AlBPSb (Pm) by r2SCAN => D(E) averaged from about 0.2 eV below to about 0.2 eV above EF 0.086 states/eV per atom
TiRh3 (P6_3/mmc) by HSE06 => D(E) averaged from about 0.2 eV below to about 0.2 eV above EF 0.551 states/eV per atom
GaB4Sb3P2 (R3m) by mTASK => D(E) averaged from about 0.2 eV below to about 0.2 eV above EF 0.172 states/eV per atom
TiPtSi2 (Pmmm), -3% [010] uniaxial strain, lateral dimensions fixed by PBEsol => D(E) averaged from about 0.2 eV below to about 0.2 eV above EF 0.532 states/eV per atom, ⟨vF⟩ 4.624 10⁵ m/s, strain energy Es 10.07 meV/atom, uniaxial normal stress (compression negative) -7.619 GPa
WRuCoAl (Pmmm) by HSEsol => D(E) averaged from about 0.2 eV below to about 0.2 eV above EF 0.209 states/eV per atom, degree of spin polarisation around EF 45.59 %, highest spin magnetic moment among all atomic sites 1.743 Bohr magnetons
In2S (C2/m) by PBEsol (remark: doubtful) => D(E) averaged from about 0.2 eV below to about 0.2 eV above EF 0.221 states/eV per atom
Ti2Cu3 (I4/mmm) by vdW-DF-C09 => D(E) averaged from about 0.2 eV below to about 0.2 eV above EF 1.007 states/eV per atom, degree of spin polarisation around EF -0.22 %, highest spin magnetic moment among all atomic sites 0.185 Bohr magnetons
WCo3 (P4/mmm) by vdW-DF2 => D(E) averaged from about 0.2 eV below to about 0.2 eV above EF 1.114 states/eV per atom, degree of spin polarisation around EF -43.30 %, highest spin magnetic moment among all atomic sites 1.747 Bohr magnetons
VMo5Ge2 (P-4m2) by r2SCAN+rVV10 => D(E) averaged from about 0.2 eV below to about 0.2 eV above EF 0.483 states/eV per atom
MgGa6Al (P4/mmm), pressure: 10 GPa by OFR2 => D(E) averaged from about 0.2 eV below to about 0.2 eV above EF 0.337 states/eV per atom
Na2FeRuO6 (R-3) by TM => D(E) averaged from about 0.2 eV below to about 0.2 eV above EF 0.564 states/eV per atom, degree of spin polarisation around EF 21.98 %, highest spin magnetic moment among all atomic sites 2.163 Bohr magnetons
Y4Zn3In (R-3m), (11-20)-plane biaxial strain: +1% by PBEsol => D(E) averaged from about 0.2 eV below to about 0.2 eV above EF 0.939 states/eV per atom, strain energy Es 1.626 meV/atom, average in-plane stress (σxx + σyy)/2 (tensile > 0) 1.298 GPa